M-phase (P21/c) Hf0.5Zr0.5O2 (110) film with 4 layers of metal ions and vacuum on both sides, interleaved Hf and Zr atomic planes, adsorbate-free by one-shot HSE06 on r²SCAN+rVV10 orbitals and geometries (remark: not checked against measurements; the k-mesh can miss a band edge) -> EA (bulk band edge, mean of both faces) 1.43 eV
free-standing (100) slab of polar orthorhombic (Pca21) ZrO2 with 4 cation layers, polar c axis, optimized in-plane lattice constants, as-cut surface areas used, unpassivated by HSE06 on r²SCAN+rVV10 geometries (remark: not checked against measurements; the k-mesh can miss a band edge) -> bulk-referenced EA on the higher-vacuum-level side of the slab 3.58 eV, electron affinity from the bulk CBM at the surface with the lower vacuum level 3.16 eV
M-phase (P21/c) HfO2 (111) film with 5 layers of metal ions and vacuum on both sides, with 1 adsorbed HCl per face in a 49 Å² surface unit cell by one-shot HSE06 on r²SCAN+rVV10 orbitals and geometries (remark: not checked against measurements; sensitive to the arrangement of H; the k-mesh can miss a band edge) -> EA (bulk band edge, mean of both faces) 3.11 eV
unsupported 8-cation-layer slab model of the rutile (P42/mnm) GeO2 (100) surface, zero adsorbate coverage by r²SCAN+rVV10 (remark: not checked against measurements; the k-mesh can miss a band edge) -> EA (bulk band edge, mean of both faces) 6.18 eV
freestanding anatase (I41/amd) TiO2 (101) slab with 3 cation layers, zero adsorbate coverage by one-shot HSE06 on r²SCAN+rVV10 orbitals and geometries (remark: not checked against measurements; one-shot gaps come out too wide in this compound; the k-mesh can miss a band edge) -> electron affinity E_vac − EC (avg. of both sides) 4.05 eV, calculated E_gap (counting any surface states) 4.45 eV